Within rev-vdW-DF2, adsorbed CCCCC on the Al-terminated γ-TiAl(110) surface is found to have a nearest-neighbour C_ads–Al_surf distance of 2.04 Å, a nearest-neighbour C_ads–Ti_surf distance of 2.12 Å and a longest C-C bond length in the adsorbate of 1.47 Å.